Simulation summary

crystal & symmetry & case & functional & E_sol(Hf_In) [eV] & E_sol(Hf_In) at the solubility limit [eV] & Hf_In defect relaxation volume ΔV_rel [Å³] \\
\hline
Zr7In3N2 & No. 65 & dilute limit of Hf doping & DFT-r2SCAN & 0.12 & 0.18 & 4.1 \\